Calculated properties

| formula | functional | remark | φBn [eV] | φBp [eV] |
|---|---|---|---|---|
| Ti2AlC (0001) contact to cubic CdS (110), fit 3 | r2SCAN+rVV10 with HSE06 band edges | this method failed a lab check: a barrier's change between two metals on one substrate | -0.135 | 2.25 |